Computed values

hydroxylated monoclinic HfO2(-111), with 2.3 terminal OH and 2.3 bridging OH per nm², surface Hf atom (bonded to 6 O, and to O of the adsorbate; 1.9 Å below the adsorbate-free surface's top heavy atom; one of 2 alike) beside the adsorbed product of the step Mo(CO)6 → Mo(CO)5* + CO, coverage 0.76 per nm²
functional: HSE06 ΔSCF on r2SCAN+rVV10 geometries
remark: its lab check passed, but had no case like this; its calibration, in a metal, may not carry over; the product may have lower forms; less sure for a transition metal in a compound
Hf 4f7/2 binding energy (referenced to the vacuum level of the adsorbate-free surface, calibrated to one measured line): 21.50 eV